C₆H₁₆Cl₂N₄O₁₀ in P2₁/c, No. 14 was studied in HSE06, where its computed band gap equals 5.34 eV.